Simulation summary

| Crystal | Space group | System | Method | Remark | Result |
|---|---|---|---|---|---|
| NbSe | P$\bar{6}$m2, hexagonal | - | PBEsol+DMFT | - | largest paramagnetic-state d-shell local moment at long times 0.151 μ_B; largest instantaneous d-shell magnetic moment 1.752 μ_B; quasiparticle mass enhancement 1.141 |
| Au$_4$Pd$_2$Ca(101) slab | I4/mmm, tetragonal | 12.7 Å thick | LDA | - | E$_{vac}$ − E$_F$ 5.30 eV |
| Cu$_4$FeLa$_4$BaO$_{13}$ | P4/m, tetragonal | neutral lanthanum vacancy (V$_{La}$), 46 atoms per supercell | PBEsol | - | density of states within about 0.4 eV of the Fermi energy 0.273 states/eV per atom; spin polarisation in the vicinity of the Fermi level -11.26 %; net μ$_{spin}$ per cell 8.114 μ_B; maximum atom-resolved spin moment 2.740 μ_B |
| Ir$_3$Hf$_2$Mg(101) slab | P4/mmm, tetragonal | 9.0 Å thick | r2SCAN+SOC | doubtful: it includes the strain energy of another functional's geometry | E$_{surf}$ 2.44 J/m^2 |
| CuSrBaGe | - | (11$\bar{2}$0)-oriented film, around 9 Å in thickness, indices relative to the ordered structure's axes, outermost Ba exchanged for La | SOGGA | - | E$_{vac}$ − E$_F$ 2.90 eV |
| CaSr$_8$(001) slab | I4/mmm, tetragonal | 11.8 Å thick | HISS | doubtful: it includes the strain energy of another functional's geometry | E$_{surf}$ 0.35 J/m^2 |
| Zn$_2$Ir$_3$Y$_3$Mg(010) slab | Amm2, orthorhombic | 6.1 Å thick | r2SCAN+SOC | - | density of states within about 0.2 eV of the Fermi energy 0.545 states/eV per atom |
| Ag$_2$BeSiTe$_4$ | I$\bar{4}$, tetragonal | - | PBEsol | - | elastic-constant Debye temperature T$_D$ 210.5 K |